DFT results

## GeSnO4 (space group Cc)
r2SCAN+D3(BJ) results
energy of formation: -1.58 eV/atom